DFT results

Co3Ge in Pm-3m
functional: r²SCAN
frequency of the lowest Γ-point optical mode (negative values denote imaginary frequencies): 158.1 1/cm

TeS2 in R-3m, biaxial ε∥ = -2%, (0001) plane
functional: PET-OMAD-S+D3(BJ) (machine-learned potential)
remark: doubtful: it relaxed to a cell whose proportions differ from the given one's by over 8%
frequency of the lowest Γ-point optical mode (negative values denote imaginary frequencies): 123.1 1/cm

Li2Al in Cmcm
functional: HSE
frequency of the lowest Γ-point optical mode (negative values denote imaginary frequencies): 119.8 1/cm

Ir2CuZn4 in Cmmm
functional: SevenNet-l3i5 (machine-learned potential)
frequency of the lowest Γ-point optical mode (negative values denote imaginary frequencies): 62.28 1/cm

ordered Hf0.5Ti1.5N in Amm2
functional: SevenNet-l3i5 (machine-learned potential)
frequency of the lowest Γ-point optical mode (negative values denote imaginary frequencies): -34.11 1/cm

Ca2MgNSb in P4/mmm
functional: WC
frequency of the lowest Γ-point optical mode (negative values denote imaginary frequencies): 84.08 1/cm

Rb2PdF6 in P-3m1
functional: vdW-DF2
frequency of the lowest Γ-point optical mode (negative values denote imaginary frequencies): 73.08 1/cm

ordered CaHf0.5Zr0.5Sb2 in P2/m
functional: HISS
frequency of the lowest Γ-point optical mode (negative values denote imaginary frequencies): 59.84 1/cm